Task: estimate the hybrid DFT (HSE06) result for the (010) surface of LuSeO3F (P21/m) (13.8 Å film) (remark: doubtful: the cells may differ in a second way, such as a distortion that only some of them made, so their differences needn't come from the stated change).
Answer: theoretical minimum vertical band gap 5.437 eV

Q: What does hybrid DFT (HSE06) give for CaAuBiSe3 (P21/m)?
A: The theoretical minimum vertical band gap is 0.667 eV.

Task: estimate the rVV10 result for an isolated sheet of ScBi2SbTe6 (Pm) (2 layers).
Answer: theoretical minimum vertical band gap 0.651 eV

Q: What does HSE06+D3 give for an isolated sheet of PtSe2Br2 (C2/m) (1 layer)?
A: The theoretical minimum vertical band gap is 1.533 eV.

Task: estimate the DFT (LDA) result for a (010) slab of Rb2PdO2 (Immm) (9.2 Å film).
Answer: theoretical minimum vertical band gap 0.470 eV

Q: What does HSE12+SOC give for Fr5HF4 (I4/m)?
A: The theoretical minimum vertical band gap is 4.698 eV.

Task: estimate the hybrid DFT (HSE06) result for ordered Cd0.8Zn0.2Se0.2Te0.8 (I-4m2).
Answer: theoretical minimum vertical band gap 1.468 eV

Q: What does HISS give for Rb2LiVS4 (Fddd)?
A: The theoretical minimum vertical band gap is 3.099 eV.

Task: estimate the hybrid DFT (HSE06) result for a (11-20) slab of BaCdOPo (P63mc) (11.1 Å film).
Answer: theoretical minimum vertical band gap 2.199 eV

Q: What does hybrid DFT (HSE06) give for the (010) surface of AgZnGaS3 (Cm) (9.5 Å film)?
A: The theoretical minimum vertical band gap is 2.897 eV.

Task: estimate the hybrid DFT (HSE06) result for a (010) slab of LaInPo2 (Amm2) (8.9 Å film).
Answer: theoretical minimum vertical band gap 1.184 eV

Q: What does HISS give for a (010) slab of ordered Sc0.6In0.2Ga0.2N (Imm2) (6.8 Å film)?
A: The theoretical minimum vertical band gap is 2.559 eV.

Q: What does HSE06+D3(BJ) give for an isolated sheet of ordered GaSe0.75S0.25 (C2/m) (1 layer)?
A: The theoretical minimum vertical band gap is 3.077 eV and the direction-averaged hole mass m_h (harmonic mean) is 2.909 m_e.

Task: estimate the optB86b-vdW result for CaSnO3 (calcium stannate) (R-3).
Answer: theoretical minimum vertical band gap 3.544 eV

Q: What does hybrid DFT (HSE06) give for a (001)-oriented film of Lu2ZrO5 (about 11 Å thick (on the ordered crystal's own axes))?
A: The theoretical minimum vertical band gap is 4.620 eV.

Q: What does HSE06@PBE give for a sheet of Sn3S4Se2 (C2/m) (2 layers)?
A: The theoretical minimum vertical band gap is 1.669 eV.